DFT results

Q: What does r²SCAN+U give for monoclinic sodium tetrafluoroferrate(III) (P2_1/c, #14)?
A: The largest spin moment within a sphere is 4.02 μB, the mean spin splitting in the top 1 eV of filled states is 0.011 eV, the mean spin splitting in the bottom 1 eV of empty states is 0.002 eV and the best other order less best altermagnet is 0.0 meV per magnetic atom.

Q: What does r²SCAN+U give for Sr2TaWO6 (Fm-3m)?
A: The largest spin moment within a sphere is 1.32 μB.